At the r2SCAN on HSE06 geometries level, Zr on Hf's site next to interstitial N in monoclinic HfO2 (space group P21/c) (charge +2, spin 1/2, about C1 symmetry, nucleus: O with 1 N at 1.36 Å and 3 Hf at 2.24 to 2.43 Å, 1.36 Å from the atom with the most spin) shows a nuclear quadrupole coupling constant of ¹⁷O of -11.9 MHz and a Voronoi atomic spin population ρ of 0.115 electrons.
According to r2SCAN on HSE06 geometries, a substitutional Bi impurity at the Y site in cubic Y2O3 (space group Ia-3) (charge -3, spin 1/2, on the Y site with 6 O at a mean 2.28 Å, about C1 symmetry, nucleus: O with 3 Y at 2.13 to 2.25 Å, 2.85 Å from the atom with the most spin) (remark: this charge is never the stable one) has a nuclear quadrupole coupling constant of ¹⁷O of -1.39 MHz and a Voronoi atomic spin population ρ of 0.086 electrons.